Simulation summary

a-SiOCN containing 11 at.% H (Si40O40N18C10H14 cell), reaction Si-O + CH3OH → Si-OCH3 + H-O of one molecule with one Si-O bond, one typical bond, r = 1.6 Å, θ(Si–O–Si) = 120°, nearest neighbors of attacked Si: 3 O and 1 C, of leaving O: 2 Si by r2SCAN+rVV10 (remark: the glass is a bond-switching model; the attacked bond doesn't fully break; a higher saddle may lie on the way) => theoretical transition-state band gap at Γ 4.56 eV
Si-C bond-breaking step in wet etching of low-k SiCOH (modeled by the Si(CH3)(OH)2-CH3 cluster) by aqueous OH⁻, associative pathway, 3 additional explicit waters, etchant concentration 1 mol/L by PBE0-D3(BJ)/SMD//B3LYP-D4 (remark: this method missed its lab check; the change with temperature is unreliable; B3LYP-D4 and ωB97M-V disagree, so the saddle may be misplaced) => lg(k/s⁻¹) per bond from Eyring theory at 80 °C and c(etchant) = 1 mol/L -9.1
rhombohedral LaAlO3 [R-3c], N_O-Si_Al associate, charge +4, C1 symmetry, further mode above the host's phonon bands: the only one, largest on an O with 2 Al and 3 La as neighbours by r²SCAN => ν_harm 836 cm⁻¹
elementary step SiH2I2* → SiHI2* + H* on the Si termination of CoSi2(111) at 9.0 nm⁻² Cl precoverage, lateral cell area: 1.12 nm² by r2SCAN+rVV10//rev-vdW-DF2 (remark: not checked against measurements; the surface itself rearranges; may include a further rebuilding of the surface) => Δ_rE for separately adsorbed species 0.71 eV
Si dangling bond (backed by two Si and one O) with As in place of the Si near the interface of SiO2 on Si0.75Ge0.25(001) strained to Si, 0.8 Å from interface 2 on the Si0.75Ge0.25 side by HISS (remark: one site in one model; one charge is only metastable; the same calculation in HSE06 missed its lab check) => thermodynamic charge-state transition energy (0/-1) from the valence band top of Si0.75Ge0.25 2.33 eV, thermodynamic charge-state transition energy (0/-2) from the valence band top of Si0.75Ge0.25 2.00 eV, thermodynamic charge-state transition energy (-1/-2) from the valence band top of Si0.75Ge0.25 1.67 eV
wurtzite AlN, Ga_Al-N_i associate, charge +3, atom: Ga with 3 N at 1.86 to 1.87 Å, part of the defect by r²SCAN => ground-state Bader charge of Ga 1.54 e
CuAu-I ordered InGaAs2 [P-4m2], Rh on Ga's site, net spin 1 μB at charge +1 and 2 μB at charge 0 by HSE06 + one-dimensional multiphonon theory (remark: the spin is unsure; from an extrapolated curve; such values missed their lab check badly, and real capture can be far faster) => direct multiphonon hole capture cross-section at 300 K, charge state 0 3.6e-14 cm², direct multiphonon hole capture cross-section at 150 K, charge state 0 3.3e-14 cm², direct multiphonon hole capture cross-section at 450 K, charge state 0 3.2e-14 cm², C_p (300 K, direct multiphonon capture, defect charge q = 0 before capture) 6.2e-07 cm³/s, E_a of the hole-capture cross-section σ_p(T) around 300 K (initial charge state q = 0) 0.00 eV
TiN [Fm-3m], P bound to the N vacancy, P neighboring 6 Ti, incl. N vacancy formation, μ_P from PH3 with H2 as product, μ_N from pure N by r²SCAN (remark: not checked against measurements) => heat of solution without zero-point correction 4.49 eV, zero-point-corrected energy of solution ΔE_sol 4.34 eV
amorphous oxide of In and Zn in the atomic ratio 1:5, Zn atom (bonded to 4 O; 3.73 Å from the defect) at interstitial H (charge -1; as H on metal; nearest metals Zn at 1.6 Å, Zn at 1.8 Å, Zn at 2.2 Å, Zn at 3.3 Å and Zn at 3.3 Å) by LAK on r2SCAN geometries (remark: such values missed their lab check; a learned potential made the glass; usually not the lowest form at this charge; includes a lasting rearrangement of the glass; the sign means little, as η is near 1) => ⁶⁷Zn quadrupole coupling constant (C_Q) -18.4 MHz
HfZrO4 [Pc], Al_Hf-Ta_Hf associate, polar orthorhombic phase, Hf and Zr in alternate (001) planes, charge +1, spin 1/2, about C1 symmetry, nucleus: Zr with 7 O at 2.01 to 2.37 Å, 2.37 Å from the atom with the most spin by HSE (remark: the isotropic part is numerically unsure by about 3 MHz; the isotropic part lacks core polarization) => ⁹¹Zr hyperfine interaction tensor eigenvalue closest to zero 2.93 MHz, intermediate-magnitude principal value of the ⁹¹Zr hyperfine tensor 4.14 MHz, A(⁹¹Zr) principal value (largest in magnitude) 4.52 MHz
amorphous SiO2 (densified) containing one interstitial Rh atom, charge state q = +1, arithmetic mean over cells by r²SCAN (remark: the glass is a bond-switching model) => q_Bader(Rh) at the starting point of migration 0.73 e, M_tot at the migration IS 2 μB, distance from Rh to its nearest atom at the start of migration 2.36 Å, E_strain of the glass (initial state of migration) 0.36 eV
oxygen vacancy (V_O) close to the interface of indium-terminated InP(001) with Al2O3, 0.1 Å into the amorphous Al2O3 from interface 1, the upper cation-terminated (001) face of InP against Al2O3, at a site bonded to 1 Al + 2 In by TASK (remark: one site in one model; includes a wider rearrangement of the stack; a charge may be bound only by the small cell; the same calculation in HSE06 missed its lab check) => effective correlation energy U for defect charge q = -1 0.56 eV
orthorhombic antipolar HfO2 (space group No. 61, Pbca) containing scandium on 9.38% and vanadium on 9.38% of its cation sites, fully relaxed, single Hf26Sc3V3O64 SQS by DFT-LDA (remark: not checked against measurements) => short lattice constant of the pseudocubic cell 4.906 Å, pseudocubic lattice parameter b_pc, with a_pc ≤ b_pc ≤ c_pc 4.971 Å, long-axis lattice parameter of the pseudocubic cell 5.140 Å
gaseous GeH2(OH), name: dihydrido(hydroxo)germanium by binary-encounter-Bethe (BEB) theory on G0W0 levels//ωB97X-D3(BJ) (remark: not checked against measurements) => total electron impact ionisation cross-section at 10 eV 0.160 Å², total electron impact ionisation cross-section at 12 eV 0.399 Å², total electron impact ionisation cross-section at 15 eV 1.17 Å², total electron impact ionisation cross-section at 20 eV 2.59 Å², total electron impact ionisation cross-section at 30 eV 4.58 Å², total electron impact ionisation cross-section at 50 eV 6.09 Å²
initially clean W(100) after adsorption of 1.3 F atoms per nm², removal of one surface atom as WF(g), A = 0.80 nm² per surface cell by RPBE//r2SCAN+rVV10 (remark: not checked against measurements; an upper bound; r2SCAN+rVV10's magnetism here may be an artefact) => removal energy at the easiest site found, with any ligands taken from the surface 7.90 eV
bixbyite In2O3 [Ia-3], Mg on In's site next to N on O's site, charge +2, spin 1, on the In site with 6 O at a mean 2.19 Å, about C1 symmetry, nucleus: In with 5 O at 2.10 to 2.18 Å and 1 N at 2.51 Å, 2.51 Å from the atom with the most spin by HSE (remark: the isotropic part lacks core polarization) => smallest-magnitude principal component of the indium-115 hyperfine interaction 5.92 MHz, indium-115 hyperfine tensor eigenvalue with the second-largest absolute value -13.4 MHz, largest-magnitude principal component of the indium-115 hyperfine interaction -14.6 MHz
elementary step HCHO* → CH2* + O* on the Ru(0001) surface precovered by 1.9 chd nm⁻², 1.59 nm² cell, chd: 1,3-cyclohexadiene by optB88-vdW//rev-vdW-DF2 (remark: the same calculation in rev-vdW-DF2 missed its lab check on clean surfaces' barriers) => E_a from the adsorbed reactant 0.94 eV, reverse reaction barrier with respect to separately adsorbed products 1.90 eV
Si-Si bond oxidation of SiH(OSiH3)(SiH3)-SiH3 (cluster model of silicon's native oxide) by H2O2 with HF in aqueous solution, 3 additional explicit water molecules, 1 M preassociated etchant, stepwise oxidation by ωB97M-V/C-PCM//B3LYP-D4 (remark: this method missed its lab check; the change with temperature is unreliable) => lg(k/s⁻¹) per bond from Eyring theory at 80 °C and c(preassociated etchant) = 1 mol/L -5.9
Ge(100)-(2×1):I with one I per dimer atom, etch step (*Ge)2(*GeI)GeI + I2(g) → (*Ge)(*GeI)GeI2 + *GeI (I2 breaking the Ge-Ge back bond), 1.28 nm² slab model by rev-vdW-DF2//r2SCAN+rVV10 (remark: r2SCAN+rVV10 missed its lab check on barriers; a barrierless path may exist; a higher saddle may lie on the way; a lower path may exist; the saddle may be that of another motion) => forward barrier from the adsorbed state 1.61 eV, TS energy relative to isolated reactants 1.24 eV, backward activation energy E_a,b 0.28 eV, largest energy rise from any state to a later one on the reaction profile (overall barrier) 1.61 eV
amorphous In-Ga-Zn oxide (In:Ga:Zn = 2:1:3), O atom (bonded to 2 In, 1 Ga and 1 Zn; to 1 In, 1 Ga and 1 Zn without the defect; 3.75 Å from the defect) at an O vacancy holding one H (charge +1; as H on metal; the missing O was bonded to 1 Ga and 2 Zn; nearest metals Ga at 1.8 Å, Zn at 1.9 Å, Zn at 2.1 Å, Zn at 2.9 Å and Ga at 3.3 Å) by LAK on r2SCAN geometries (remark: such values missed their lab check; a learned potential made the glass) => NQCC C_Q for ¹⁷O 3.12 MHz
α-Al2O3, W_Al center, M_tot = 1 μ_B at q = -2, M_tot = 0 μ_B at q = -3 by HISS (remark: one charge is never the lowest (negative U); a lower state was found; such values missed their lab check) => structural relaxation energy of the q = -2 state from the atomic positions of the q = -3 state 1.86 eV, structural relaxation energy of the q = -3 state from the atomic positions of the q = -2 state 1.65 eV
substrate-free ZrO2 film 6 cation layers thick, cut parallel to the (-111) plane of the monoclinic P21/c crystal, with 2 H2O taken up on each face, doped with 2 N for O and 1 O vacancy per 44 Å² cell, dopants in the second cation layer by one-shot HSE06 on r2SCAN+rVV10 orbitals and geometries (remark: not checked against measurements; sensitive to the arrangement of H; the k-mesh can miss a band edge) => depth of the valence band maximum below the vacuum level of the face near the dopants 7.07 eV, E_vac − E_VBM at the far surface 6.84 eV, electron affinity (E_vac − E_C), near-dopant face 2.71 eV, electron affinity χ on the far side of the film 2.48 eV, theoretical band gap E_g (counting any surface states) 4.36 eV
S(ads) on the Rh (100) facet, 1.7 × 10¹⁴ S atoms/cm², lowest-energy position by r2SCAN+rVV10 on rescaled rev-vdW-DF2 geometries (remark: the same calculation in rev-vdW-DF2 missed its lab check on pure metals) => energy change on adsorbing one sulfur atom from gaseous H2S, leaving H2 in the gas phase (negative if energy is released) -3.08 eV
4H-SiC, Ti_Si-N_i associate, 4H polytype, -1 charge state, Si site with 4 C neighbors at 1.88–1.89 Å and C site with 4 Si neighbors at 1.88–1.90 Å by r²SCAN (remark: such values missed their lab check) => defect-induced change in the 1s binding energy of one carbon atom 1.5 Å from the center of the defect (initial-state model, relative to the perfect crystal) -0.93 eV, average change in carbon 1s binding energy from its perfect-crystal value for 2 atoms 2.3 Å from the defect center (initial-state approximation) -0.97 eV, defect-induced change in the 2p binding energy of one silicon atom 2.5 Å from the center of the defect (initial-state model, relative to the perfect crystal) -0.85 eV, initial-state C 1s core-level binding-energy shift relative to the perfect crystal (single atom 2.8 Å from the defect center, lower value of the 2 inequivalent sites at that distance) -1.09 eV, initial-state ΔE_B(C 1s) w.r.t. perfect crystal (one atom at r = 2.8 Å from defect center, higher-valued of 2 site types at this r) -0.74 eV, average change in silicon 2p binding energy from its perfect-crystal value for 2 atoms 2.8 Å from the defect center (initial-state approximation) -0.86 eV